Computed values

Within r2SCAN, CsK5S6 (Amm2) is found to have an average distance from Cs to its 6 nearest neighbors of 3.461 Å.
Within r2SCAN, CsRbK4Br6 (C2/m) is found to have an average distance from Cs to its 6 nearest neighbors of 3.567 Å and an average distance from Rb to its 6 nearest neighbors of 3.474 Å.